Calculated properties

HSE06 hybrid DFT run on fluorite calcium difluoride, yttrium at the calcium position, net spin 1 μB at charge 0 and 0 μB at charge -1, in a metastable form at charge -1 (remark: one charge is never the lowest (negative U); one charge would lose its carrier to a band) finished: (0/-) CTL above the VBM = 9.52 eV, (0/-) CTL below the CBM = -0.08 eV
DD-r²SCAN run on cubic BAs in F-43m, Ti on B's site, net spin 0 μB at charge +1 and 1 μB at charge 0, in a metastable form at charge 0 (remark: it has rearranged away from the named sites; such barriers missed their lab check, and real ones can be far lower) finished: Marcus activation energy for hole capture by the defect in charge state 0 = 0.61 eV
HSE06-D3(BJ)//r²SCAN+rVV10 run on otherwise adsorbate-free GaP(110), reaction SH* → S* + H* (decomposition of an adsorbed fragment; the group's H moves to a surface P atom that is three or more bonds from its site, and its S atom bonds to a surface Ga atom that is two bonds from its site) at two bonded surface atoms (Ga-SH and P-H), 1.25 nm² cell (remark: its k-points omit Γ, so the gap may be too wide) finished: calculated band gap of the thin slab before the reaction step (surface states included) = 2.39 eV, energy of the slab's highest occupied state with respect to vacuum prior to reaction = -6.07 eV, pre-reaction slab LUMO (vs. vacuum) = -3.69 eV, calculated HOMO–LUMO gap of the thin slab with adsorbed reaction products (including surface states) = 2.22 eV
DFT (PBEsol) run on bare Si(001)-2×1, band of the C-Si stretch of SiH3 bonded to C (mixed with the skeletal bend at C bonded to four Si; one mode per cell) at the reacting site after the step SiH4(g) → SiH3* + H* (at the two atoms of one dimer (bare Si and bare C)), 2.4 nm² cell (remark: another conformer than in r2SCAN+rVV10; the product may have lower forms) finished: vibrational frequency in the harmonic approximation = 723 cm^-1
r²SCAN with semicore states run on amorphous In-Ga-Zn oxide (In:Ga:Zn = 2:1:3), O atom (bonded to 1 In and 3 Zn at 1.90 to 2.19 Å), defect-free, quenched sample 7 (remark: such values missed their lab check; a learned potential made the glass) finished: ¹⁷O NMR quadrupolar coupling parameter C_Q = -2.47 MHz
r2SCAN meta-GGA run on amorphous Ga-Zn mixed oxide with a molar Ga-to-Zn ratio of 5:1, Ga atom (bonded to 5 O; to 6 O without the defect; 3.48 Å from the defect) at an O vacancy (charge +2; the missing O was bonded to 3 Ga; nearest metals Ga at 2.0 Å, Ga at 2.1 Å, Ga at 2.7 Å, Ga at 2.7 Å and Zn at 3.2 Å) (remark: not checked against measurements; a learned potential made the glass; without the cell's charged background, about 0.2 eV higher per unit of positive charge; with the core hole its sign may differ) finished: ΔEB(Ga 1s, initial state) with respect to the pristine-film Ga average = 0.32 eV, initial-state Ga 1s core-level shift (CLS) from the same atom's binding energy in the pristine structure = 0.09 eV
optB86b-vdW on r²SCAN geometries run on Ru2Al3 in I4/mmm, antimony at the aluminum position, the lowest of the inequivalent sites, rich limits set by the pure elements or spontaneous vacancies, ignoring other compounds (remark: not checked against measurements) finished: defect formation energy of dissolved Sb, Ru-rich chemical potentials, bulk Sb reference = 0.16 eV, defect formation energy of dissolved Sb, Al-rich chemical potentials, bulk Sb reference = 1.28 eV
HSE06 hybrid DFT run on monoclinic hafnium(IV) oxide in P2_1/c, sulfur at the oxygen position neighboring lanthanum at the hafnium position, charge 0, spin 1/2, on the O site with 3 Hf at a mean 2.08 Å, about C1 symmetry, nucleus: O with 3 Hf at 2.06 to 2.24 Å and 1 S at 2.32 Å, 2.32 Å from the atom with the most spin (remark: this charge is never the stable one) finished: PAW-sphere p spin population of the atom = 0.257 electrons
r²SCAN ΔSCF run on rutile titanium(IV) oxide in P4_2/mnm, oxygen monovacancy neighboring fluorine at the oxygen position, charge +3, atom: F with 3 Ti at 2.07 to 2.17 Å and 3 O at 2.59 to 2.65 Å, part of the defect (remark: such values missed their lab check, which had only other elements) finished: F 1s XPS chemical shift vs. F on the O site (q = +1) = 0.11 eV, initial-state component of the F 1s XPS chemical shift, referenced to fluorine substituting for oxygen in the +1 charge state = 0.12 eV, final-state contribution to the F 1s core-level shift relative to F on the O site in charge state +1 = -0.01 eV
r²SCAN+rVV10 run on P21/c monoclinic phase of Hf0.5Zr0.5O2 with Y dopants on 3.12% of cation sites and P co-dopants on 3.12%, stress-free, one quasi-random Hf15Zr15YPO64 cell (remark: not checked against measurements) finished: ΔE relative to the polar Pca2_1 phase = -22.9 meV per formula unit
HSE06 hybrid DFT run on diamond-cubic Ge in Fd-3m, vacancy of Ge next to interstitial O, net spin 1 μB at charge -1 and 0 μB at charge -2 (remark: such values missed their lab check) finished: photoluminescence linewidth at 0 K for recombination of a valence-band hole with the defect in charge state -2 = 0.09 eV
ωB97M-V/SMD//B3LYP-D4 run on the aqueous reaction H2O + H16Ge10 (SMILES [GeH2]1[GeH]2[GeH2][GeH]3[GeH2][GeH]1[GeH2][GeH]([GeH2]2)[GeH2]3) → H18Ge10O (SMILES [OH][GeH]1[GeH2][GeH]2[GeH2][GeH]([GeH3])[GeH2][GeH]([GeH2]1)[GeH2]2), undissociated molecules at 1 mol/L in pure water, no explicit solvent (remark: checked against only a few measurements) finished: ΔG of reaction (25 °C) = 50.8 kJ mol⁻¹, electronic energy difference ΔEel (products minus reactants) = 29.4 kJ mol⁻¹
r2SCAN meta-GGA run on rutile magnesium difluoride, erbium at the magnesium position finished: number of unpaired non-4f electrons (q = +1) = 0.0, number of unpaired non-4f electrons (q = 0) = 1
ωB97M-V/SMD//B3LYP-D4 with 12 explicit outer waters run on reaction [Sc(C6H5O2)(H2O)6]²⁺ ⇌ [Sc(C6H4O2)(H2O)4]⁺ + 2 H2O + H⁺ in aqueous solution, ligand, in any protonation state: catecholate (remark: this method missed its lab check; the method's mean absolute error on like measurements is 1.6 log units) finished: dissociation constant (pKa, 25 °C) = -2.8, standard Gibbs energy of reaction (ΔrG°) at 25 °C = -15.8 kJ mol⁻¹
LAK on r²SCAN geometries run on amorphous In-Ga-Zn oxide (In:Ga:Zn = 1:1:2), O atom (bonded to 1 Ga and 2 Zn; 3.65 Å from the defect) at an O vacancy holding one H (charge +1; as H on metal; the missing O was bonded to 1 Ga and 2 Zn; nearest metals Ga at 1.9 Å, Zn at 1.9 Å, Zn at 2.5 Å, Ga at 3.3 Å and Zn at 3.4 Å) (remark: such values missed their lab check; a learned potential made the glass) finished: ¹⁷O NMR quadrupolar coupling parameter C_Q = -3.09 MHz
rev-vdW-DF2 on r²SCAN+rVV10 geometries run on single Pb atom on suspended 1H-MoS2 monolayer with three S-column vacancies surrounding a single ring (remark: the same calculation in r2SCAN+rVV10 missed its lab check) finished: E_ads at the most favorable site, referenced to the isolated atom, positive for binding = 4.65 eV, penetration transition-state energy vs. free atom = -1.74 eV, most favourable site energy, adatom on the perfect sheet taken as zero = -3.49 eV, transition-state energy of through-layer migration, adatom on the pristine layer as reference = -0.58 eV
BEEF-vdW on rev-vdW-DF2 geometries run on bare Ru(0001), ordered monolayer of the carboxylic acid C19H38O2 (R-COOH → RCOO* + ½ H2, R = octadecyl), 4.54 molecules per nm², 2 per cell (remark: not checked against measurements) finished: reaction energy per molecule relative to the uncoated surface and gas-phase molecules (negative = favorable) = -2.13 eV, work function Φ of the uncoated substrate = 5.23 eV
transition-state theory with Eckart tunneling on PW6B95-D3(BJ)//ωB97X-D3(BJ) run on gas-phase oxygen atom transfer (OAT) reaction of Mo(CH2CHCHCH2)2 with N2O forming MoO(CH2CHCHCH2)2 and N2 (remark: the same calculation in ωB97M-V missed its lab check on rates; needs a change of spin, so may be far slower; overstated, as the saddle lies below the reactants; a far lower saddle may exist) finished: decadic logarithm of the infinite-pressure rate coefficient in cm³ s⁻¹ molecule⁻¹ for the triplet route at 100 °C = -9.6, decadic logarithm of the infinite-pressure rate coefficient in cm³ s⁻¹ molecule⁻¹ for the triplet route at 200 °C = -10.1, decadic logarithm of the infinite-pressure rate coefficient in cm³ s⁻¹ molecule⁻¹ for the triplet route at 300 °C = -10.6, decadic logarithm of the infinite-pressure rate coefficient in cm³ s⁻¹ molecule⁻¹ for the triplet route at 400 °C = -11.0
PBE0-D3(BJ) on r²SCAN+rVV10 geometries run on CH2-bridged OSG (SiCOH) with CH2 at 25% of the bridging sites (modeled as Si32C16O48H32), reaction Si-O + CH3OH → Si-OCH3 + H-O of one molecule with one Si-O bond, at one 1.62 Å bond picked as typical, with the attacked Si bonded to 3 O and 1 C, and the leaving O to 2 Si at an angle of 133° to the bond (remark: the glass is a bond-switching model) finished: calculated zone-center band gap of the bare supercell before adding the molecule = 7.17 eV, calculated Γ-point band gap of the supercell in the pre-reaction complex = 7.33 eV, calculated Eg(Γ) of the product cell = 7.19 eV
HISS run on O_i near the interfaces of the ZrO2/SiO2/Si(001) stack, 1.5 Å into the amorphous SiO2 from interface 3, the second interface of SiO2 with ZrO2, bonded to 1 O + 1 Si at charge 0, bonded to 2 Si at charge -2 (remark: one site in one model; shallow levels aren't counted) finished: charge state stable for all Fermi levels in the Si band gap = -2 e
HSE06 hybrid DFT run on N-decorated O vacancy near the interface of amorphous La2O3 on amorphous SiO2, 1.8 Å into the amorphous La2O3 from interface 1 (remark: one site in one model; the passivant doesn't stay bonded at the defect; its depth differs with its charge; this method missed its lab check) finished: isotropic HFCC (14N) of the atom with the largest spin population, charge state +4 = 32.2 MHz
HSE06 hybrid DFT run on hafnium(IV) silicate in I4_1/amd, scandium at the hafnium position, charge +1, spin 1, about C1 symmetry, nucleus: O with 1 Si at 1.60 Å, 1 Hf at 2.19 Å and 1 Sc at 2.29 Å, 2.73 Å from the atom with the most spin (remark: a lower, rearranged state exists) finished: a_iso(¹⁷O) = -5.38 MHz, anisotropic part b of the ¹⁷O hyperfine interaction (A∥ = a_iso + 2b) = -4.20 MHz, atomic spin population (Voronoi partitioning) = 0.085 electrons, atomic s spin population ρs (PAW sphere) = 0.002 electrons, PAW-sphere p spin population of the atom = 0.077 electrons
r²SCAN with a full core hole run on amorphous In-Ga mixed oxide with a molar In-to-Ga ratio of 1:2, O atom (neighbours Ga at 1.78 Å (which has 4 O), In at 1.97 Å (4 O); 2.92 Å from the defect) at an O vacancy (charge 0; the missing O was bonded to 2 In and 1 Ga; nearest metals In at 1.8 Å, Ga at 1.8 Å, In at 2.5 Å, Ga at 3.6 Å and Ga at 3.6 Å) (remark: such values missed their lab check; a learned potential made the glass) finished: defect-induced shift of the same atom's O K-edge onset = -0.42 eV, shift in the center of gravity of the O K-edge absorption relative to the same atom without the defect = 0.23 eV
rev-vdW-DF2 run on the reaction CH3N(C)CHCO* → CH3N(C)CH* + CO* on Co(0001) (remark: not checked against measurements) finished: reaction energy at infinite separation of the adsorbed species = -0.15 eV